ordered BeGeP1.5Sb0.5 in C2, #5
functional: HSE06
lowest Γ-point phonon frequency excluding acoustic modes (imaginary reported as negative): 115.0 1/cm

ordered In0.2Ga0.8P0.6Sb0.4 in R3m, #160, (0001) biaxial strain, ε = -1.5%
functional: r2SCAN
remark: without LO-TO splitting
highest phonon wavenumber at q = 0 (without LO–TO splitting): 365 1/cm

Mn2SrNAs in Cmcm, #63
functional: SevenNet-l3i5 (machine-learned potential)
volume per atom: 16.4 Å³/atom

CaCdTe2 in P4/mmm, #123
functional: HISS
lowest Γ-point phonon frequency excluding acoustic modes (imaginary reported as negative): -31.51 1/cm

Ni3Nb2 in Immm, #71
functional: r2SCAN
lowest Γ-point phonon frequency excluding acoustic modes (imaginary reported as negative): 91.74 1/cm

K4HClBr2 in P2/m
functional: PBEsol
remark: doubtful
hole effective mass (harmonic mean over directions): 4.808 m_0

ordered Pt5In0.5Ga0.5 in C2/m, #12
functional: PET-OMat-S (machine-learned potential)
Hill shear modulus: 46.51 GPa
polycrystalline Young's modulus (Hill): 130.1 GPa
max. Γ phonon freq. (computed cell): 192.1 1/cm
E_mix (ref. Pt5In and Pt5Ga, both Cmmm): 6.320 meV per atom
VRH Poisson's ratio: 0.399
polycrystalline longitudinal elastic wave velocity v_l: 3.849 km s⁻¹

diindium pentatelluride(I)
functional: rVV10
compression modulus: 21 GPa